DFT results

Within r2SCAN on r2SCAN+rVV10 geometries, a surface Cu atom (bonded to H and 9 Cu, and to Ge of the adsorbate; 0.1 Å above the adsorbate-free surface's top heavy atom; one of 2 alike) beside intact adsorbed GeH2 on bare Cu(111) (coverage 1.14 per nm²) (remark: at best metastable, as a reacted form is lower) is found to have a Cu Bader charge (ground state) of 0.03 e and a Bader charge on Cu in the core-hole state, including the charge of the hole of 0.54 e.